Calculated properties

HISS predicts that BiS$_{2}$Te (C2) has a calculated band gap of 1.3 eV.
r2SCAN gives Cd$_{4}$SSe$_{3}$ (Pm) (+1.6% (001) biaxial strain) a volume of 28 Å³ per atom.
r2SCAN predicts that LaNaSe$_{2}$ (R-3m) has a calculated band gap of 2.5 eV.
PBEsol predicts that Al$_{2}$BP$_{3}$ (I-4m2) (+4.5% [001]/[110] shear strain) has an energy relative to the unstrained cell of 7.481 meV/atom and a shear stress of 3.093 GPa.